Calculated properties

crystal	space group	system	theory	remark	principal ⁹¹Zr hyperfine value (smallest in size) [MHz]	principal ⁹¹Zr hyperfine value (middle in size) [MHz]	principal ⁹¹Zr hyperfine value (largest in size) [MHz]
monoclinic ZrO2	P21/c	Sc on Zr's site next to Y on Zr's site, charge -1, spin 1/2, about C1 symmetry, nucleus: Zr with 7 O at 2.06 to 2.29 Å, 4.88 Å from the atom with the most spin	HSE06	this charge is never the stable one; the isotropic part is numerically unsure by about 3 MHz; the isotropic part lacks core polarization	-0.44	-0.47	-1.82
ordered Hf0.5Zr0.5O2	Pc	Al-for-Hf substitution next to a Ti-for-Hf substitution, polar orthorhombic phase, Hf and Zr in alternate (001) planes, charge -2, spin 1/2, about C1 symmetry, nucleus: Zr with 7 O at 2.05 to 2.24 Å, 3.39 Å from the atom with the most spin	HSE06	hardly checked against measurements for such a metal; the isotropic part is numerically unsure by about 3 MHz; the isotropic part lacks core polarization	-7.73	-8.59	-8.88